KNa2ZnH5 (space group Immm), -0.5% biaxial strain in the (001) plane; PBEsol (remark: without LO-TO splitting); top optical phonon 1299 cm-1
As1 B4 P2 Sb1 (space group P-4m2, no. 115); PET-OMAD-S (machine-learned potential) (remark: without LO-TO splitting); top optical phonon 732 cm-1
Cr1 Nb3 V2 (space group Cmmm, no. 65); PET-MAD-S 1.6 (machine-learned potential) (remark: without LO-TO splitting); top optical phonon 243 cm-1
Cu4 Mg2 Pt1 Ru1 (space group I4/mmm, no. 139); r2SCAN (remark: without LO-TO splitting); top optical phonon 333 cm-1
Cu1 Ge2 Zr1 (space group P4/nmm, no. 129); HSE06 (remark: without LO-TO splitting); top optical phonon 247 cm-1
Hg1 S1 Te3 Zn3 (space group P3m1, no. 156); Stillinger-Weber (force field) (remark: without LO-TO splitting); top optical phonon 398 cm-1
In5P3Sb2 (space group R3m); r2SCAN (remark: without LO-TO splitting); top optical phonon 315 cm-1
Ca1 Cu1 La1 Ni1 (space group Amm2, no. 38); HSE06 (remark: without LO-TO splitting); top optical phonon 179 cm-1